A vacancy–As defect pair (Va(Si)–As(Si)) in 4H-SiC [P63mc, no. 186] (on the hexagonal site of Si and the quasi-cubic site of Si, net spin 3 μB at charge 0 and 2 μB at charge -1, in a metastable form at charge -1) was studied in HISS (remark: the same atoms are lower as another defect; the spin is unsure; such values missed their lab check), where its photoluminescence linewidth at 0 K for recombination of a conduction-band electron with the defect in charge state 0 equals 0.30 eV and its FWHM at 0 K of the luminescence from hole capture by a centre of charge -1 equals 0.40 eV.
Within r²SCAN, a N–Sc defect pair (N(i)–Sc(Ga)) in α-GaN (net spin 1 μB at charge 0 and 0 μB at charge -1) (remark: such values missed their lab check) is found to have a FWHM at 0 K of the luminescence from hole capture by a centre of charge -1 of 0.39 eV.